Calculated properties

Formula  Case  Method  Remark  Harmonic wavenumber (intensity-weighted mean) [cm-1]
hydroxylated α-cristobalite SiO2(101) (single silanols, 4.9 OH/nm²)  band of the skeletal bend at CH bonded to two C and Hf (mixed with the bend of CH bonded to two C and Hf; skeletal bend at Hf bonded to five C and three O; the higher in wavenumber of 2 such; 2 modes per cell) at the reacting site after the step O-Hf(C5H5)(NMe2)(OH)* + H2O → O-Hf(C5H5)(OH)2* + HNMe2 (earlier: HfCp(NMe2)3 binds at O-H and loses NMe2 as HNMe2, then H2O replaces the grafted group's NMe2 with OH, releasing HNMe2), cell covering 1.6 square nanometres  GGA-PBEsol  such values missed their lab check in r2SCAN+rVV10; the product may have lower forms  830